DFT results

## barium cobaltite (Cmcm), (100)-oriented surface, 11.4 Å film
hybrid DFT (HSE06) results
net moment: 0.60 μB per atom

## sanguite (potassium trichlorocuprate(II)) (P2_1/c), (001)-oriented surface, 8.6 Å film
DFT-PBEsol results
remark: not the ground state
work function: 5.76 eV

## triiron aluminide, (10-10) slab, about 9 Å thick ({10-10} on the underlying hexagonal axes), with Ru for the outermost Fe
hybrid DFT (HSE06) results
calculated band gap: 0.00 eV

## triiron silicide (P6_3/mmc), In substitutional on Si (In_Si), 16.7% In
hybrid DFT (HSE06) results
density of states within about 0.4 eV of the Fermi level: 0.358 states/eV per atom
spin polarisation near the Fermi level: -30.67 %
net spin moment of the cell: 50.82 μB
largest spin moment on one atom: 3.013 μB

## TlFeBr3 (Pnma), (010)-oriented surface, 7.6 Å film
hybrid DFT (HSE06) results
largest spin moment on one atom: 3.571 μB

## Pd2GeO6 (C2/m), nanosheet, 2 layers
r2SCAN+D3(BJ)-ATM results
hole mass (harmonic mean over directions): 2.700 m_e

## CaCo2Sb2 (I4/mmm), (100) surface, 8.5 Å film
DFT (r2SCAN) results
surface energy: 0.75 J/m²

## cadmium sulphide (R3m), (11-20)-oriented surface, 10.3 Å film
DFT (LDA) results
ionization potential: 6.08 eV
measured: CdS (phase not stated): ionisation energy 7.26 eV (photothreshold)

## Rh2ZnIn5 (P42/m), neutral Zn-on-In antisite (2-fold site), 32-atom cell, from the pure elements
vdW-DF2 results
remark: doubtful: it includes the strain energy of another functional's geometry
defect formation energy: -1.10 eV

## SrMgPd2 (R-3m)
DFT-PBEsol results
energy of formation: -0.54 eV per atom

## Tl2O2ClBr (Pmm2), Se substituting for Br, 1 in 4
HSE06+D3 results
lattice constant a: 3.739 Å
lattice constant b: 4.138 Å
lattice constant c: 8.602 Å
mean distance from the doped site to its 2 nearest neighbours: 2.703 Å
change in volume per atom: -0.426 %

## CdMg2Zn2O5 (C2)
DFT (r2SCAN) results
energy of formation: -2.05 eV per atom

## MgBe2P2 (P-3m1), (11-20)-oriented surface, 9.1 Å film
HSEsol results
ionization potential: 5.22 eV

## Cu2CdSiS4 (Pmn21), Fe substituting for Cu, 1 in 8
hybrid DFT (HSE06) results
remark: doubtful: it includes the strain energy of another functional's geometry
substitution energy: 0.45 eV

## HgSe, neutral Hg vacancy in a sheet, 32-atom cell
DFT-PBEsol results
ionization potential: 5.30 eV

## La8SiGe5 (I-4), neutral La interstitial, 28-atom cell, from the pure elements
DFT (r2SCAN) results
defect formation energy: 2.07 eV

## Sr2In3GaS8 (P222)
PET-MAD-S 1.6 (machine-learned potential) results
transverse speed of sound in a polycrystal: 2.274 km/s
elastic Debye temperature: 255.2 K

## Nb5BGe3 (P6_3/mcm), neutral vacancy on the Ge sublattice (V_Ge), 36-atom cell, from the pure elements
DFT (r2SCAN) results
defect formation energy: 2.98 eV

## ZrNi2Al5 (I4/mmm), Ti substitutional on Zr (Ti_Zr), 1 in 5
optB86b-vdW results
remark: doubtful: it includes the strain energy of another functional's geometry
substitution energy: 0.51 eV

## SrLaAs2O8 (I-4)
r2SCAN+D4 results
density of states within about 0.4 eV of the Fermi level: 0.756 states/eV per atom

## Sr2PtH4 (I4/mmm), neutral H vacancy (1-fold site), 35-atom cell, from the pure elements
PET-OMat-S (machine-learned potential) results
defect formation energy: 1.56 eV

## SrSbO3 (C2/m)
DFT (r2SCAN) results
mean electron mass: 0.34 electron masses

## In2Po5, nanosheet
DFT (r2SCAN) results
ionization potential: 4.79 eV

## Hf2Nb2Ti3C7 (R-3m), B substitutional on C (B_C) (next to 3 Hf and 3 Nb), 14.3% B
DFT (r2SCAN) results
lattice constant a: 3.175 Å
lattice constant c: 54.34 Å
mean distance from the doped site to its 6 nearest neighbours: 2.315 Å
change in volume per atom: 1.338 %